- O-deficient site (V_O) with added F close to the a-HfO2/a-InGa3Zn2O8 interface, 0.2 Å deep in a-HfO2, measured from interface 1: HSE06 hybrid DFT (remark: one site in one model; includes a wider rearrangement of the stack; a lower structure may be missing; not checked against measurements) E_bind (> 0 if bound) relative to interstitial F 4.0 Å into amorphous HfO2, E_F at VBM (a-InGa3Zn2O8) -2.34 eV, binding energy (positive if bound) relative to interstitial F 4.0 Å into the amorphous HfO2, Fermi level at mid-gap of amorphous InGa3Zn2O8 0.52 eV, E_bind (> 0 if bound) relative to interstitial F 4.0 Å into amorphous HfO2, E_F at CBM (a-InGa3Zn2O8) 0.70 eV